Computed values

According to r2SCAN+rVV10, hexagonal Al₀.₆₇Sc₀.₃₃N (layered, basal planes fixed flat) with 12.5% Ca cation-site occupancy and a compensating N-site vacancy fraction of 4.17% (stress-free, one quasi-random Al26Sc16Ca6N46 cell) has an Al effective coordination number of 4.1, a d_mean(Al), bond length of 1.959 angstrom, a Sc effective coordination number of 4.8, a d_mean(Sc), bond length of 2.130 angstrom, a Ca effective coordination number of 4.2 and a d_mean(Ca), bond length of 2.293 angstrom.

According to r2SCAN+rVV10, polar o-ZrO₂ with 6.25% of the cations replaced by Al and 1.56% of the O sites left vacant as compensation ((111) film at +2% biaxial strain, one quasi-random Zr30Al2O63 cell) (remark: the polar phase is strongly distorted) has an Al effective coordination number of 5.1, a d_mean(Al), bond length of 1.914 angstrom, a Zr effective coordination number of 6.4, a d_mean(Zr), bond length of 2.139 angstrom, an O effective coordination number of 3.2 and a d_mean(O), bond length of 2.122 angstrom.

At the r2SCAN+rVV10 level, wurtzite Al₀.₇₅Sc₀.₂₅N doped with O (6.25% of anion sites), charge-compensated by cation vacancies (2.08% of cation sites) ((0001) film at +2% biaxial strain, one quasi-random Al35Sc12N45O3 cell) shows an Al effective coordination number of 4.0, a d_mean(Al), bond length of 1.910 angstrom, a Sc effective coordination number of 4.1, a d_mean(Sc), bond length of 2.094 angstrom, a N effective coordination number of 3.8 and a d_mean(N), bond length of 1.944 angstrom.

At the r2SCAN+rVV10 level, Mg-Ti co-doped h-BN-like Al₀.₆₇Sc₀.₃₃N (2.08% Mg, 2.08% Ti of cation sites), constrained to be planar (stress-free, one quasi-random Al30Sc16TiMgN48 cell) shows an Al effective coordination number of 4.6, a d_mean(Al), bond length of 1.977 angstrom, a Sc effective coordination number of 4.9, a d_mean(Sc), bond length of 2.111 angstrom, a Mg effective coordination number of 4.6 and a d_mean(Mg), bond length of 2.115 angstrom.

At the r2SCAN+rVV10 level, antipolar orthorhombic (Pbca) Hf0.5Zr0.5O2 with Al on 6.25% of the cation sites and compensating vacancies on 1.56% of the O sites (clamped to the polar phase's (111) plane at 0% biaxial strain, in its own lowest orientation, one quasi-random Hf15Zr15Al2O63 cell) shows an Al effective coordination number of 4.9, a d_mean(Al), bond length of 1.907 angstrom, a Hf effective coordination number of 6.8, a d_mean(Hf), bond length of 2.131 angstrom, a Zr effective coordination number of 6.6 and a d_mean(Zr), bond length of 2.140 angstrom.

At the r2SCAN+rVV10 level, Al-doped, O-deficient anatase TiO₂ (4 Al_Ti + 2 V_O in 12 f.u.) (lowest arrangement found, stress-free, space group C2/c) (remark: not checked against measurements) shows an effective coordination number (ECoN) of Al of 4.8, a largest Al displacement magnitude u_max from ideal positions of 0.35 angstrom and a largest O displacement magnitude u_max from ideal positions of 1.23 angstrom.

According to r2SCAN+rVV10, wz-Al₀.₇₅Sc₀.₂₅N with a cation-site Y concentration of 16.7% ((0001) film at -2% biaxial strain, one quasi-random Al28Sc12Y8N48 cell) has an Al effective coordination number of 3.9, a d_mean(Al), bond length of 1.904 angstrom, an Y effective coordination number of 4.0, a d_mean(Y), bond length of 2.201 angstrom, a Sc effective coordination number of 4.0 and a d_mean(Sc), bond length of 2.081 angstrom.

At the r2SCAN+rVV10 level, layered hexagonal AlN doped with 33.3 cat% Sc, held flat (clamped to the wurtzite phase's (0001) plane at -3% biaxial strain, one quasi-random Al32Sc16N48 cell) shows an Al effective coordination number of 3.1, a d_mean(Al), bond length of 1.782 angstrom, a Sc effective coordination number of 3.9, a d_mean(Sc), bond length of 1.986 angstrom, a N effective coordination number of 3.1 and a d_mean(N), bond length of 1.827 angstrom.

At the r2SCAN+rVV10 level, zinc- and silicon-codoped wurtzite AlN, with 16.7% and 16.7% of cation sites occupied, respectively ((0001) film at +2% biaxial strain, one quasi-random Al32Zn8Si8N48 cell) shows an Al effective coordination number of 3.9, a d_mean(Al), bond length of 1.900 angstrom, a Zn effective coordination number of 3.8, a d_mean(Zn), bond length of 2.029 angstrom, a Si effective coordination number of 3.9 and a d_mean(Si), bond length of 1.780 angstrom.

At the r2SCAN+rVV10 level, polar o-Hf₀.₅Zr₀.₅O₂ with 12.5% of the cations replaced by Al and 3.12% of the O sites left vacant as compensation ((001) film at 0% biaxial strain, one quasi-random Hf14Zr14Al4O62 cell) (remark: a more distorted form of the stress-free polar phase is lower) shows an Al effective coordination number of 5.1, a d_mean(Al), bond length of 1.903 angstrom, a Hf effective coordination number of 6.3, a d_mean(Hf), bond length of 2.112 angstrom, a Zr effective coordination number of 6.4 and a d_mean(Zr), bond length of 2.132 angstrom.

According to r2SCAN+rVV10, layered hexagonal AlN doped with 16.7 cat% Lu, held flat (clamped to the wurtzite phase's (0001) plane at -1% biaxial strain, one quasi-random Al40Lu8N48 cell) has an Al effective coordination number of 3.3, a d_mean(Al), bond length of 1.810 angstrom, a Lu effective coordination number of 4.3, a d_mean(Lu), bond length of 2.100 angstrom, a N effective coordination number of 3.1 and a d_mean(N), bond length of 1.829 angstrom.

At the r2SCAN+rVV10 level, a rutile cell of 16 TiO₂ formula units with substitution of 1 Al for Ti and 1 F for O (lowest arrangement found, stress-free, space group Cm) (remark: not checked against measurements) shows an effective coordination number (ECoN) of Al of 6, a largest Al displacement magnitude u_max from ideal positions of 0.06 angstrom, a largest O displacement magnitude u_max from ideal positions of 0.07 angstrom and a largest F displacement magnitude u_max from ideal positions of 0.10 angstrom.

At the r2SCAN+rVV10 level, layered hexagonal AlN doped with 33.3 cat% Lu, held flat (stress-free, one quasi-random Al32Lu16N48 cell) shows an Al effective coordination number of 4.2, a d_mean(Al), bond length of 1.976 angstrom, a Lu effective coordination number of 4.8, a d_mean(Lu), bond length of 2.191 angstrom, a N effective coordination number of 4.2 and a d_mean(N), bond length of 2.029 angstrom.

According to r2SCAN+rVV10, wz-Al₀.₈₃Sc₀.₁₇N with a cation-site Ga concentration of 16.7% (stress-free, one quasi-random Al32Sc8Ga8N48 cell) has an Al effective coordination number of 4.0, a d_mean(Al), bond length of 1.898 angstrom, a Ga effective coordination number of 4.0, a d_mean(Ga), bond length of 1.953 angstrom, a Sc effective coordination number of 4.0 and a d_mean(Sc), bond length of 2.065 angstrom.

At the r2SCAN+rVV10 level, Ca-Ta co-doped h-BN-like AlN (4.17% Ca, 2.08% Ta of cation sites), constrained to be planar (stress-free, one quasi-random Al45Ca2TaN48 cell) shows an Al effective coordination number of 4.6, a d_mean(Al), bond length of 1.952 angstrom, a Ca effective coordination number of 5.0, a d_mean(Ca), bond length of 2.202 angstrom, a Ta effective coordination number of 4.8 and a d_mean(Ta), bond length of 1.993 angstrom.

At the r2SCAN+rVV10 level, sphalerite-structure Al₀.₈₃Sc₀.₁₇N:Y (2.08 at.% of cations) (stress-free, one quasi-random Al39Sc8YN48 cell) shows an Al effective coordination number of 4.0, a d_mean(Al), bond length of 1.904 angstrom, a Sc effective coordination number of 4.0, a d_mean(Sc), bond length of 2.062 angstrom, an Y effective coordination number of 4.0 and a d_mean(Y), bond length of 2.181 angstrom.

At the r2SCAN+rVV10 level, zincblende AlN with 8.33% of the cations replaced by Hf and 8.33% of the anions by C (stress-free, one quasi-random Al44Hf4C4N44 cell) shows an Al effective coordination number of 4.0, a d_mean(Al), bond length of 1.906 angstrom, a Hf effective coordination number of 4.0, a d_mean(Hf), bond length of 2.060 angstrom, a N effective coordination number of 4.0 and a d_mean(N), bond length of 1.909 angstrom.

At the r2SCAN+rVV10 level, (Ti, C)-codoped rock-salt AlN with 4.17% of the cations replaced by Ti and 4.17% of the anions by C (stress-free, one quasi-random Al46Ti2C2N46 cell) shows an Al effective coordination number of 6.0, a d_mean(Al), bond length of 2.025 angstrom, a Ti effective coordination number of 5.7, a d_mean(Ti), bond length of 2.050 angstrom, a N effective coordination number of 6.0 and a d_mean(N), bond length of 2.026 angstrom.

At the r2SCAN+rVV10 level, layered hexagonal Al₀.₆₇Sc₀.₃₃N doped with 16.7 cat% Ga, held flat (clamped to the wurtzite phase's (0001) plane at +1% biaxial strain, one quasi-random Al24Sc16Ga8N48 cell) shows an Al effective coordination number of 3.6, a d_mean(Al), bond length of 1.879 angstrom, a Sc effective coordination number of 4.5, a d_mean(Sc), bond length of 2.064 angstrom, a Ga effective coordination number of 3.5 and a d_mean(Ga), bond length of 1.912 angstrom.

According to r2SCAN+rVV10, magnesium- and zirconium-codoped wurtzite AlN, with 8.33% and 8.33% of cation sites occupied, respectively ((0001) film at -3% biaxial strain, one quasi-random Al40Mg4Zr4N48 cell) has an Al effective coordination number of 4.0, a d_mean(Al), bond length of 1.870 angstrom, a Mg effective coordination number of 4.0, a d_mean(Mg), bond length of 2.019 angstrom, a Zr effective coordination number of 4.0 and a d_mean(Zr), bond length of 2.032 angstrom.

According to r2SCAN+rVV10, wz-Al₀.₆₇Sc₀.₃₃N with a cation-site Y concentration of 12.5% (stress-free, one quasi-random Al26Sc16Y6N48 cell) has an Al effective coordination number of 3.9, a d_mean(Al), bond length of 1.916 angstrom, a Sc effective coordination number of 4.1, a d_mean(Sc), bond length of 2.098 angstrom, an Y effective coordination number of 4.2 and a d_mean(Y), bond length of 2.231 angstrom.

According to r2SCAN+rVV10, beryllium- and silicon-codoped wurtzite AlN, with 4.17% and 4.17% of cation sites occupied, respectively (stress-free, one quasi-random Al44Be2Si2N48 cell) has an Al effective coordination number of 4.0, a d_mean(Al), bond length of 1.885 angstrom, a Be effective coordination number of 3.9, a d_mean(Be), bond length of 1.822 angstrom, a Si effective coordination number of 4.0 and a d_mean(Si), bond length of 1.772 angstrom.

According to r2SCAN+rVV10, Zn-Hf co-doped h-BN-like AlN (25% Zn, 25% Hf of cation sites), constrained to be planar (stress-free, one quasi-random Al24Zn12Hf12N48 cell) has an Al effective coordination number of 4.3, a d_mean(Al), bond length of 1.960 angstrom, a Zn effective coordination number of 4.2, a d_mean(Zn), bond length of 2.085 angstrom, a Hf effective coordination number of 4.6 and a d_mean(Hf), bond length of 2.090 angstrom.